LaY₃Ag₄Te₈ (P1, No. 1)
functional: DFT-PBEsol
B_0: 45 GPa

SbSF (Pnma)
functional: DFT (LDA)
atomic volume: 17.4 Å^3/atom

Cu₂SiS₂Se (Imm2, No. 44)
functional: GW (G0W0@r2SCAN)
calculated VBM–CBM gap: 0.92 eV

In₅As₂Sb₃ (Imm2, No. 44)
functional: DFT-PBEsol
arithmetic mean of the Voigt and Reuss shear moduli: 22.59 GPa
isotropic Young's modulus in the Voigt–Reuss–Hill (VRH) scheme: 58.40 GPa
Poisson's ratio (Voigt–Reuss–Hill average): 0.292
hardness (Vickers, empirical estimate): 3.411 GPa
polycrystalline longitudinal sound velocity: 3.688 km s⁻¹
S-wave velocity of the polycrystalline material: 1.997 km s⁻¹

TlSrSCl (R3m, No. 160)
functional: RS-DDH
calculated VBM–CBM gap: 4.00 eV

CuMo5 (Cmmm), on the lattice of TiMo5
functional: DFT-r2SCAN
average nearest-neighbour interatomic distance: 2.692 angstrom
mean Cu-site bond distance (CN = 8): 2.753 angstrom

LuB₂C₂ (I4/mcm, No. 140)
functional: DFT-PBEsol
room-temperature resistivity: 14.9 micro-ohm cm

PdNi2Al (P4/mmm), -1.5% uniaxial strain along [001]
functional: DFT-PBEsol
atomic volume: 12.0 Å^3/atom

In₂Ga₃P₃Bi₂ (R3m, No. 160), cell parameters taken from In₂Ga₃As₃Bi₂
functional: r2SCAN+SOC
DOS within ~0.2 eV of E_F: 0.124 states/eV per atom

CsTlCu₂Br₃Cl (P1, No. 1), (001) plane strained biaxially by +2.4%
functional: DFT-HSE06
calculated minimum direct band gap: 3.985 eV

Na₂Be₂AsP (Imma, No. 74)
functional: DFT-PBEsol
atomic volume: 16.3 Å^3/atom

Mo7Ag (P4/mmm)
functional: EAM (force field)
C44: 106.5 GPa
Poisson's ratio (Voigt–Reuss–Hill average): 0.287
polycrystalline longitudinal sound velocity: 5.998 km s⁻¹
S-wave velocity of the polycrystalline material: 3.276 km s⁻¹
Debye temperature from elastic wave velocities: 432.5 K